Computed values

Compound & Space group & Case & Method & Remark & Result \\
\hline
ordered AlSb0.5As0.5 & P-4m2, tetragonal & Na on the Al site, an ordered alloy & r2SCAN+rVV10 with HSE06 band edges + a polaron self-interaction correction & spin-orbit coupling matters here, and is left out; may be too deep & charge-state transition level (-1/-2) referenced to the VBM 0.94 eV; charge-state transition level (-1/-2) under the CBM 0.39 eV \\
AlN & - & As on the Al site, net spin 1 μB at charge +1 and 0 μB at charge 0 & HISS & one charge is never the lowest (negative U); this method missed its lab check & charge-state transition level (+1/0) referenced to the VBM 3.36 eV; charge-state transition level (+1/0) under the CBM 3.25 eV \\
alpha-Al2O3 & R-3c, rhombohedral & complex formed by F on the O site and a vacant O site, net spin 1 μB at charge 0 and 0 μB at charge -1 & r²SCAN & this method missed its lab check & charge-state transition level (0/-1) referenced to the VBM 6.39 eV; charge-state transition level (0/-1) under the CBM 0.76 eV \\
monoclinic ZrO2 & - & Ta interstitial defect & HSE & a lower state may be missing; spin-orbit coupling matters here, and is left out; less sure for a partly filled d or f shell; the host's gap may be too narrow; this method missed its lab check & charge-state transition level (+1/0) referenced to the VBM 4.40 eV; charge-state transition level (+1/0) under the CBM 0.89 eV; charge-state transition level (0/-1) referenced to the VBM 4.72 eV; charge-state transition level (0/-1) under the CBM 0.57 eV \\
zircon-type HfSiO4 & - & Cu on the Hf site & r2SCAN with HSE06 band edges & less sure for a partly filled d or f shell; an unsure finite-size correction; the host's gap may be too narrow; this method missed its lab check & charge-state transition level (-2/-3) referenced to the VBM 5.10 eV; charge-state transition level (-2/-3) under the CBM 2.14 eV \\
ordered Mg0.5Zn0.5O & Pmc21, orthorhombic & Bi on the Mg site, an ordered alloy & HSE06 + a hydrogenic model with r2SCAN's band mass & spin-orbit coupling matters here, and is left out; the host's gap may be too narrow & charge-state transition level (+1/0) referenced to the VBM 3.78 eV; charge-state transition level (+1/0) under the CBM 0.08 eV \\